Simulation summary

When Si: the Si(001) surface with 4 Cl added and 2 Si removed, structure fdf3bf is calculated with PBEsol, the energy from the start is -0.78 eV.